First-principles data

Crystal & Symmetry & System & Theory & Surface energy [J/m²] \\
\hline
WCsS₃ & Immm & (103) surface plane & r2SCAN+rVV10 & 0.21 \\